Ca2Pt7GaSi3 (space group I-4m2), V_Pt (q = 0) defect (site 2 of 4), 26-atom supercell, referenced to the pure elements by DFT-LDA (remark: doubtful: it includes the strain energy of another functional's geometry) => defect formation energy 2.49 eV
RbInPo (space group Cmcm), (001) facet, film 13.8 angstroms in thickness by HSE06 hybrid DFT => calculated lowest direct bandgap 0.896 eV
CsAgBr2 (space group P4/nmm), (001) facet, film 10.1 angstroms in thickness by DFT-LDA => EA 3.50 eV
K5AuP2 (space group P6_3/mmc), Cs_K defect (next to 7 K and 4 P), 1 out of 30 by PET-MAD-S 1.6 (machine-learned potential) => substitution energy E_sub 0.10 eV
Cs2CaCdI6 (space group P-3m1), (10-10) facet, film 7.1 angstroms in thickness by DFT (PBEsol) => E_surf 0.06 J/m^2
SrAuSbSe3 (space group P21/m), Y substituting for Sr, 1 in 4 by r2SCAN meta-GGA => substitution energy E_sub 0.10 eV
Nb2Ru6B (space group Fm-3m), W_Nb defect, 1 out of 8 by r2SCAN meta-GGA => substitution energy E_sub 0.88 eV
AlGeTe3, two-dimensional structure by DFT-LDA => electron work function 5.22 eV
Sc6As2S (space group C2/m), (110) facet, film 7.0 angstroms in thickness by HSE06 hybrid DFT (remark: doubtful: it includes the strain energy of another functional's geometry) => E_surf 1.47 J/m^2
Y3Zn2Al7 (space group C2/m), Lu_Y defect (16-fold site), 1 out of 9 by HSE06 hybrid DFT => electronic density of states near the Fermi level (within about 0.4 eV) 0.292 states/eV per atom
AgAlS2 (space group P3m1), Ti_Ag defect, 1 out of 9 by MS1 (remark: doubtful: it includes the strain energy of another functional's geometry) => substitution energy E_sub -0.06 eV
RbSbO2 (space group C2/c), (001) facet, film 9.3 angstroms in thickness by HSE06 hybrid DFT => ionisation energy 4.91 eV
MgCd3Se3Te (space group P3m1), (11-20) facet, film 6.5 angstroms in thickness by DFT (PBEsol) => E_surf 0.33 J/m^2
Hf2Te3 (space group R-3), (10-10) facet, film 7.9 angstroms in thickness by r2SCAN meta-GGA => E_surf 0.62 J/m^2
TiCu2Ge (space group P4/mmm), neutral C interstitial, 32-atom cell by HISS => electronic density of states near the Fermi level (within about 0.4 eV) 0.310 states/eV per atom
Ca4Al2N (space group I4_1/amd), (110) facet, film 8.5 angstroms in thickness by PET-OMAD-S (machine-learned potential) => E_surf 0.86 J/m^2